First-principles data

According to ωB97M-V/SMD//B3LYP-D4 with 12 explicit outer waters, the ligand-exchange equilibrium [Ru(H2O)6]³⁺ + C5H8NO2⁻ ⇄ [Ru(C5H8NO2)(H2O)4]²⁺ + 2 H2O in aqueous medium (ligand, in any protonation state: L-prolinate) (remark: this method missed its lab check; the method's mean absolute error on like measurements is 1.8 log units) has a log stability constant (log₁₀ K) at 25 °C of 15.7 and a standard Gibbs free energy change for the reaction at 25 °C of -89.4 kJ/mol.
At the r²SCAN-D4/SMD//B3LYP-D4 with 12 explicit outer waters level, the aqueous equilibrium [Ru(H2O)6]³⁺ + C2H4O7P2⁴⁻ ⇌ [Ru(C2H5O7P2)(OH)(H2O)3]⁻ + 2 H2O (ligand, in any protonation state: 1-hydroxyethane-1,1-diphosphonate) (remark: the same calculation in ωB97M-V/SMD missed its lab check; the method's mean absolute error on like measurements is 1.9 log units) shows a log stability constant (log₁₀ K) at 25 °C of 22.8.
According to PBE0-D3(BJ)/SMD//B3LYP-D4 with no outer waters, the aqueous-phase conversion of [Ga(H2O)6]³⁺ to [Ga(C6H4O2)(H2O)4]⁺ by uptake of C6H4O2²⁻ and loss of 2 H2O (ligand, in any protonation state: catecholate) (remark: the same calculation in ωB97M-V/SMD missed its lab check; the method's mean absolute error on like measurements is 8.8 log units) has a log stability constant (log₁₀ K) at 25 °C of 43.1.
At the PBE0-D3(BJ)/SMD//B3LYP-D4 with 12 explicit outer waters level, F⁻ binding to [NiF(H2O)5]⁺ in water (giving [NiF2(H2O)4] + H2O) (remark: the same calculation in ωB97M-V/SMD missed its lab check; the method's mean absolute error on like measurements is 2.2 log units) shows a log stability constant (log₁₀ K) at 25 °C of -1.7.
At the ωB97M-V/SMD//B3LYP-D4 with no outer waters level, the aqueous equilibrium [Sn(H2O)6]⁴⁺ + F⁻ ⇌ [SnF(H2O)5]³⁺ + H2O (remark: this method missed its lab check; the method's mean absolute error on like measurements is 8.1 log units) shows a log stability constant (log₁₀ K) at 25 °C of 32.4 and a standard Gibbs free energy change for the reaction at 25 °C of -185.0 kJ/mol.
At the LC-ωPBE-D3(BJ)/SMD//B3LYP-D4 with no outer waters level, [ScF4(H2O)2]⁻ + F⁻ = [ScF5(H2O)]²⁻ + H2O (aqueous) (remark: the same calculation in ωB97M-V/SMD missed its lab check; the method's mean absolute error on like measurements is 8.8 log units) shows a log stability constant (log₁₀ K) at 25 °C of 9.9.
According to PBE0-D3(BJ)/SMD//B3LYP-D4 with no outer waters, the aqueous equilibrium [Fe(H2O)6]³⁺ + C4H5NO4²⁻ ⇌ [Fe(C4H5NO4)(H2O)3]⁺ + 3 H2O (ligand, in any protonation state: L-aspartate) (remark: the same calculation in ωB97M-V/SMD missed its lab check; the method's mean absolute error on like measurements is 8.8 log units) has a log stability constant (log₁₀ K) at 25 °C of 36.8.
At the LC-ωPBE-D3(BJ)/SMD//B3LYP-D4 with no outer waters level, the aqueous equilibrium [Ga(H2O)6]³⁺ + P2O7⁴⁻ ⇌ [Ga(HP2O7)(OH)(H2O)3]⁻ + 2 H2O (ligand, in any protonation state: pyrophosphate) (remark: the same calculation in ωB97M-V/SMD missed its lab check; the method's mean absolute error on like measurements is 8.8 log units) shows a log stability constant (log₁₀ K) at 25 °C of 48.1.
According to ωB97M-V/SMD//B3LYP-D4 with 12 explicit outer waters plus a DLPNO-CCSD(T) correction found without them, the ligand exchange [In(H2O)6]³⁺ + I⁻ → [InI(H2O)5]²⁺ + H2O in water (remark: the same calculation in ωB97M-V/SMD missed its lab check; the method's mean absolute error on like measurements is 2.3 log units) has a log stability constant (log₁₀ K) at 25 °C of 3.8.
At the ωB97M-V/C-PCM//B3LYP-D4 with no outer waters level, the aqueous-phase ligand exchange [Ni(H2O)6]²⁺ + C4H4NO2⁻ → [Ni(C4H4NO2)(H2O)5]⁺ + H2O (ligand, in any protonation state: succinimidate) (remark: the same calculation in ωB97M-V/SMD missed its lab check) shows a log stability constant (log₁₀ K) at 25 °C of 16.7.
At the ωB97M-V/SMD//B3LYP-D4 with 12 explicit outer waters level, the aqueous-phase ligand exchange [Zn(H2O)6]²⁺ + NCS⁻ → [Zn(NCS)(H2O)5]⁺ + H2O (ligand, in any protonation state: thiocyanate) (remark: this method missed its lab check; the method's mean absolute error on like measurements is 1.8 log units) shows a log stability constant (log₁₀ K) at 25 °C of 3.3 and a standard Gibbs free energy change for the reaction at 25 °C of -18.8 kJ/mol.
At the LC-ωPBE-D3(BJ)/SMD//B3LYP-D4 with no outer waters level, aqueous complex formation ([Zn(H2O)6]^2+ + C3H2O4^2- = [Zn(C3H2O4)(H2O)4] + 2 H2O) (ligand, in any protonation state: malonate) (remark: the same calculation in ωB97M-V/SMD missed its lab check; the method's mean absolute error on like measurements is 8.8 log units) shows a log stability constant (log₁₀ K) at 25 °C of 13.4.